{"formula": "pristine Ru(0001)", "case": "reaction Ru(tmm)(CO)3 → C7H5O3Ru* + H* (by C-H scission; Ru(tmm)(CO)3 = tricarbonyl(trimethylenemethane)ruthenium) at a full inhibitor layer of butanoic acid (bound by nPrCOOH → C4H7O2* + ½ H2; 6.3 per nm²), less one molecule per cell,, 1.57 nm² cell", "xc": "rev-vdW-DF2//r²SCAN+rVV10", "remark": "not checked against measurements; the inhibitors move aside, over an unknown barrier", "reaction energy (from the separated reactants to the adsorbed products) [eV]": 1.13}
{"formula": "m-ZrO₂(1̄11) hydroxylated with 4.5 bridging OH nm⁻²", "case": "reaction Zr(NMe2)4 → Zr(NMe2)3* + NMe2* (Zr(NMe2)4 = tetrakis(dimethylamido)zirconium) at a full inhibitor layer of aniline (bound by aniline + OH* → C6H6N* + H2O; 2.3 per nm²), less one molecule per cell,, 1.33 nm² cell", "xc": "HSE06-D3(BJ)//r²SCAN+rVV10", "remark": "not checked against measurements; other bonds change too", "reaction energy (from the separated reactants to the adsorbed products) [eV]": -2.79}
{"formula": "amorphous HfO₂ with 6.7 OH per nm² after the reaction O-H* + Ru(EtCp)(dmpd) → O-Ru(EtCp)* + Hdmpd", "case": "reaction Ru(EtCp)* + H2 → RuH(EtCp)* + H* (with that H on an atom that held the fragment), 1.19 nm² cell", "xc": "optB88-vdW//r²SCAN+rVV10", "remark": "not checked against measurements; one patch of a glass that a learned potential made; the reference surface relaxed to a lower form", "reaction energy (from the separated reactants to the adsorbed products, with the surface annealed) [eV]": 0.45}
{"formula": "pristine Cu(110)", "case": "reaction MoCl5 → MoCl5* (between the inhibitors) at a full inhibitor layer of aniline (bound by aniline → C6H6N* + ½ H2; 3.7 per nm²), 1.08 nm² cell", "xc": "optB88-vdW//r²SCAN+rVV10", "remark": "not checked against measurements", "reaction energy (from the separated reactants to the adsorbed products) [eV]": -1.20}
{"formula": "pristine W(110)", "case": "reaction Si(OH)(OtBu)3 → Si(OH)(OtBu)2* + OtBu* (Si(OH)(OtBu)3 = tris(tert-butoxy)(hydroxy)silane) at a full inhibitor layer of (dimethylamino)trimethylsilane (bound by SiMe3(NMe2) → SiC5H14N* + ½ H2; 2.0 per nm²), less one molecule per cell,, 1.48 nm² cell", "xc": "rev-vdW-DF2//r²SCAN+rVV10", "remark": "not checked against measurements", "reaction energy (from the separated reactants to the adsorbed products) [eV]": 0.03}
{"formula": "amorphous SiO₂ with 4.1 OH/nm²", "case": "reaction [C7H5O2]* + Ru(EtCp)2 → EtCp* + [C7H5O2]Ru(EtCp) (Ru(EtCp)2 = bis(ethylcyclopentadienyl)ruthenium) at a full inhibitor layer of benzoic acid (bound by PhCOOH + OH* → C7H5O2* + H2O; 3.4 per nm²), less one molecule per cell,, 1.45 nm² cell", "xc": "rev-vdW-DF2//r²SCAN+rVV10", "remark": "not checked against measurements; one patch of a glass that a learned potential made; the slab has a lower form", "reaction energy (from the separated reactants to the separated products) [eV]": 2.83}
{"formula": "bare TiN(100)", "case": "reaction [C5HF6O2]* + MoO2Cl2 → Cl* + [C5HF6O2]MoO2Cl* at a full inhibitor layer of hexafluoroacetylacetone (enol) (bound by Hhfac → C5HO2F6* + ½ H2; 2.8 per nm²), less one molecule per cell,, 1.78 nm² cell", "xc": "rev-vdW-DF2//r²SCAN+rVV10", "remark": "not checked against measurements; in the adsorbed product the ligand only bridges to the surface; its electronic state is in doubt; other bonds change too", "reaction energy (from the separated reactants to the adsorbed products) [eV]": -3.57}
{"formula": "amorphous RuO₂ film on Ru(0001) bearing 3.8 OH/nm² (model of the native oxide on Ru)", "case": "reaction RuCp2 → C10H9Ru* + H* (by C-H scission; RuCp2 = bis(cyclopentadienyl)ruthenium), 1.57 nm² cell", "xc": "r²SCAN+rVV10", "remark": "not checked against measurements; one patch of a glass that a learned potential made", "reaction energy (from the separated reactants to the adsorbed products, with the surface annealed) [eV]": -0.82}
{"formula": "MoF₆-reacted amorphous MoO₃ (4.1 OH/nm², molybdenum native-oxide model), i.e. after O-H* + MoF₆ → O-MoF₅* + HF", "case": "reaction MoF5* + H2 → MoHF4* + HF, 1.46 nm² cell", "xc": "HSE06-D3(BJ)//r²SCAN+rVV10", "remark": "not checked against measurements; one patch of a glass that a learned potential made; the precursor's own reaction is doubtful", "reaction energy (from the separated reactants to the separated products) [eV]": 0.85}
{"formula": "pristine Mo(110)", "case": "reaction WCl5 → WCl* + Cl* + Cl* + Cl* + Cl*, 1.12 nm² cell", "xc": "RPBE//r²SCAN+rVV10", "remark": "not checked against measurements", "reaction energy (from the separated reactants to the adsorbed products) [eV]": -5.58}
{"formula": "amorphous Al2O3 with 7.2 OH per nm²", "case": "reaction GaCl3 → GaCl2* + Cl* at a full inhibitor layer of aniline (bound by aniline + OH* → C6H6N* + H2O; 4.5 per nm²), 1.11 nm² cell", "xc": "rev-vdW-DF2//r²SCAN+rVV10", "remark": "not checked against measurements; in the adsorbed product the ligand only bridges to the surface; one patch of a glass that a learned potential made; the slab has a lower form", "reaction energy (from the separated reactants to the adsorbed products) [eV]": 0.23}
{"formula": "silicon (100)-(2×1) surface in which every dimer carries one OH group and one hydrogen atom (OH always on the same side of the row)", "case": "reaction O-[C3H9Si]* + MoCl5 → O-MoCl4* + [C3H9Si]Cl at a full inhibitor layer of (dimethylamino)trimethylsilane (bound by SiMe3(NMe2) + H* → SiC3H9* + C2H7N; 3.4 per nm²), less one molecule per cell,, 1.18 nm² cell", "xc": "rev-vdW-DF2//r²SCAN+rVV10", "remark": "not checked against measurements", "reaction energy (from the separated reactants to the adsorbed products) [eV]": -0.75, "reaction energy (from the separated reactants to the separated products) [eV]": -0.69}
{"formula": "amorphous Si3N4 with 4.3 NH2 and 4.3 NH per nm²", "case": "reaction N-H* + Hf(NMe2)4 → N-Hf(NMe2)3* + HNMe2 (Hf(NMe2)4 = tetrakis(dimethylamido)hafnium) at a full inhibitor layer of 1,2-ethanedithiol (bound by ethanedithiol + NH2* → C2H5S2* + NH3; 3.4 per nm²), 1.16 nm² cell", "xc": "HSE06-D3(BJ)//r²SCAN+rVV10", "remark": "not checked against measurements; its edge-sharing tetrahedra may be unusually reactive; one patch of a glass that a learned potential made; the reference layer relaxed to a lower form; the slab has a lower form", "reaction energy (from the separated reactants to the adsorbed products) [eV]": 0.97}
{"formula": "hydroxylated wurtzite ZnO(0001), with 5.6 bridging OH per nm²", "case": "reaction MoF6 → MoF5* + F*, 1.08 nm² cell", "xc": "r²SCAN+rVV10", "remark": "not checked against measurements; other bonds change too; the polar slab has an unscreened field", "reaction energy (from the separated reactants to the adsorbed products) [eV]": -3.52}
{"formula": "native oxide of Co metal (wurtzite CoO(0001) model, 5.7 bridging OH groups per nm²)", "case": "reaction Ru(tmm)(CO)3 → C7H5O3Ru* + H* (by C-H scission, and then H2O leaves to the gas; Ru(tmm)(CO)3 = tricarbonyl(trimethylenemethane)ruthenium) at a full inhibitor layer of butanethiol (bound by BuSH + OH* → C4H9S* + H2O; 5.7 per nm²), less one molecule per cell,, 1.40 nm² cell", "xc": "HSE06-D3(BJ)//r²SCAN+rVV10", "remark": "not checked against measurements", "reaction energy (from the separated reactants to the adsorbed products) [eV]": 2.05, "reaction energy (from the separated reactants to the separated products) [eV]": 2.32}